Simulation summary

orthorhombic As1 N1 Ru1 [Pmn2$_1$] | DFT-PBEsol | mass per unit volume 8.547 g/cc | ⟨d$_{NN}$⟩ 1.968 Å | unit-cell edge length a 2.825 Å | length of lattice vector b 5.573 Å | c-axis length 4.689 Å | mean distance d$_{avg}$ of the 4 nearest atoms from the N site 2.042 Å
HfSiC2 [P63mc] | DFT-PBE | mass per unit volume 7.224 g/cc | ⟨d$_{NN}$⟩ 1.976 Å | unit-cell edge length a 3.308 Å | c-axis length 11.18 Å | mean distance d$_{avg}$ of the 4 nearest atoms from the Hf site 2.137 Å
tetragonal Ba2 Hf1 O6 Pb1 [P4/mmm] | DFT-PBEsol | mass per unit volume 8.373 g/cc | ⟨d$_{NN}$⟩ 2.265 Å | unit-cell edge length a 4.220 Å | c-axis length 8.421 Å | mean distance d$_{avg}$ of the 6 nearest atoms from the Hf site 2.092 Å
monoclinic Al4 Co3 [C2/m] | DFT-PBEsol | mass per unit volume 4.908 g/cc | ⟨d$_{NN}$⟩ 2.375 Å | unit-cell edge length a 11.07 Å | length of lattice vector b 3.865 Å | c-axis length 4.783 Å | β angle of the conventional unit cell 109.7 deg